Computed values

Formula & Symmetry & Theory & Result \\
\hline
ordered Sn0.25Si0.75S2 & P-4 & DFT (r2SCAN) & density 2.66 g/cm³; energy above competing phases 35 meV/atom; cohesive energy 4.07 eV/atom \\
Ti4Ta2Tc3 & I4mm & DFT (r2SCAN) & density 9.88 g/cm³; energy above competing phases 51 meV/atom; cohesive energy 6.31 eV/atom; states at Fermi level 0.88 per eV per atom \\
Bi1 Na1 O2 & P2_1/c & DFT (r2SCAN) & density 5.66 g/cm³; energy above competing phases 70 meV/atom; cohesive energy 3.67 eV/atom \\
Rb2GeCl4 & I4/mmm & DFT (r2SCAN) & density 2.87 g/cm³; energy above competing phases 39 meV/atom; cohesive energy 3.19 eV/atom \\